First-principles data

formula & space group & case & method & calculated band gap [eV] & measured \\
\hline
V$_{3}$N & P6$_{3}$22, #182 & - & PBEsol & 0.00 & V3N (phase not stated): band gap = 0 eV (metallic, no gap) \\
IrAsTe & Pmn2$_{1}$, #31 & - & HSE06 & 0.70 & - \\
Ga2Al2PSbAs2 & Fmm2 & - & HSE06 & 1.52 & - \\
Mg$_{2}$Ge$_{2}$PBiAs$_{2}$ & C2, #5 & - & HSE06 & 1.07 & - \\
KCsLiVTe4 & I-4 & - & r²SCANh & 1.52 & - \\
Ta$_{2}$O$_{5}$ & Pmmn, #59 & uniaxially strained by -2% along [001] & DSH & 4.76 & unstrained Ta2O5 (phase not stated): band gap = 4.1 eV (approximate value) \\
ScAgZnAl & F-43m & +3% biaxial strain in the (001) plane, other dimensions held & r2SCAN & 0.00 & - \\
AlInGa2S4Se2 & P1 & +0.8% uniaxial strain along [010] & r2SCAN & 1.13 & - \\
Rb$_{2}$HfIBr$_{5}$ & I4mm, #107 & +1.5% [110]/[001] shear strain & AM05 & 2.68 & - \\
InB$_{3}$N$_{4}$ & P-4m2, #115 & - & TASK & 2.16 & - \\
BaPtO3 & Cmcm & - & HSE06 & 2.38 & - \\
RuGe2Al6 & P-62m & - & rev-vdW-DF2 & 0.00 & - \\